Computed values

PBEsol run on triclinic Mn2Pt3Pd3 (P1) finished: formation enthalpy = -0.14 eV/atom